Simulation summary

r2SCAN+rVV10 predicts that the band of the O-H stretch of weakly hydrogen-bonded OH bonded to Si (4 modes per cell) at the reacting site before the step O-MoOCl3* + NH3 → O-MoOCl2(NH2)* + HCl (earlier: MoOCl4 binds at O-H and loses Cl as HCl) on OH-terminated α-cristobalite SiO2(101) with 4.9 single Si-OH groups per nm² (1.6 nm² cell) (remark: such values missed their lab check in r2SCAN+rVV10) has a harmonic vibrational frequency (intensity-weighted average) of 3749 cm-1 and a harmonic frequency with H replaced by D of 2731 cm-1.
HSE predicts that calcium incorporated on the hafnium sublattice complexed with sulfur incorporated on the oxygen sublattice in m-hafnium oxide (charge -1, spin 1/2, on the O site with 3 Hf at a mean 2.08 Å, about C1 symmetry, nucleus: S with 2 O at 2.35 to 2.57 Å, 3 Hf at 2.43 to 2.75 Å and 1 Ca at 2.90 Å, part of the defect and with the most spin) (remark: this charge is never the stable one; the isotropic part lacks core polarization) has an A_iso(³³S) of 27.6 MHz and a uniaxial hyperfine constant (A∥ − a)/2 of sulfur-33 of 62.9 MHz.